{"compound": "ThCr2Si2-type As₂BaPd₂", "space_group": "I4/mmm, no. 139", "method": "GGA-PBEsol", "density of states within about 0.2 eV of the Fermi energy [states/eV per atom]": 0.455}
{"compound": "CrN₂Zr", "space_group": "P4/mmm, no. 123", "system": "with the lattice vectors of ZrTiN₂", "method": "r²SCAN", "density of states within about 0.2 eV of the Fermi energy [states/eV per atom]": 0.318, "Fermi-surface average of v_F [10⁵ m/s]": 6.031, "DOS spin polarization near E_F [%]": 40.03, "highest spin moment of any atom [μ_B]": 3.140}